Calculated properties

Calculations on a Fe(Al) center in corundum (Al₂O₃) (-2 charge state, S = 3/2, symmetry close to C3) with r2SCAN on HSE06 geometries yield a total aluminum spin population of 0.01 electrons, a total iron spin population of 2.79 electrons and a total oxygen spin population of 0.20 electrons.